Formula & System & Functional & Remark & Theoretical mean energy of the lowest spin-majority Mo d level within the gap, measured from the valence-band maximum [eV] & Theoretical bottom of the lowest majority-spin Mo d level in the gap (above the valence band edge) [eV] & Theoretical top of the lowest majority-spin Mo d level in the gap above the valence band edge [eV] & Lowest majority-spin Mo-d gap level occupancy [%] & Share on Mo of the lowest majority-spin Mo d level in the gap [%] \\
\hline
MgZnO$_2$, Pmc2₁ phase, with 6.25% of Zn replaced by Mo (1.3 × 10^21 cm^-3) & ordered alloy, periodic array of neutral dopants, at the undoped r2SCAN lattice, site symmetry 1, no spin-orbit coupling & TASK on r2SCAN geometries & not checked against measurements; another form is close in energy, and other methods may prefer it & 2.05 & 2.05 & 2.05 & 100 & 80 \\